DFT results

Al2Cu4Ag, thin (100)-oriented layer, around 8 Å in thickness, indices relative to the ordered structure's axes, outermost Ag exchanged for Rh
functional: optB88-vdW
workfunction: 4.58 eV

Al5IrFe4, thin (110)-oriented layer, thickness ~8 Å, In replacing the outermost Al atoms
functional: HSE12
remark: doubtful
workfunction: 4.13 eV

AlGaAsSb(100) slab [Pmm2, #25], 6.3 Å thick film
functional: DFT (PBEsol)
remark: doubtful
workfunction: 4.76 eV

InTe [I4/mcm], (101) surface, 10.8 Å film
functional: MS2
workfunction: 4.22 eV

Sc2SbS(100) slab [Pnma, #62], 9.9 Å thick film
functional: WC
workfunction: 3.80 eV

Sn4CuAu2Co(11-20) slab [P3m1, #156], 10.3 Å thick film
functional: DFT (r2SCAN)
workfunction: 4.53 eV

NiIrBaSi2(100) slab [I-4m2, #119], 8.0 Å thick film
functional: DFT (r2SCAN)
workfunction: 3.18 eV

In3Ni7(100) slab [C2/m, #12], 19.5 Å thick film
functional: DFT (r2SCAN)
workfunction: 4.36 eV

Al3Fe8(10-11) slab [R-3m, #166], 3.4 Å thick film
functional: PBEsol+SOC
workfunction: 4.14 eV

LaFeSi2 [Cmcm], (001) surface, 4.0 Å film
functional: PBEsol+SOC
workfunction: 3.68 eV

Sc6Cu5Zn [Cmmm], (010) surface, 6.8 Å film
functional: r2SCAN+D3(BJ)
workfunction: 3.60 eV

Al5Ni2CoRu2(110) slab [P4/mmm, #123], 4.2 Å thick film
functional: DFT (r2SCAN)
workfunction: 4.77 eV

Ir5Ti4Sc(101) slab [P4/mmm, #123], 8.7 Å thick film
functional: DFT (PBEsol)
workfunction: 3.98 eV

Ni7Ge2Si(100) slab [I4/mmm, #139], 5.4 Å thick film
functional: DFT (PBEsol)
workfunction: 4.67 eV

In2GaTe3 [C2/m], (100) surface, 12.8 Å film
functional: DFT (PBEsol)
workfunction: 4.43 eV

Ta2NiS6, neutral missing S atom (v_S) (next to 1 Ni) in a sheet, supercell of 27 atoms
functional: DFT (PBEsol)
workfunction: 5.37 eV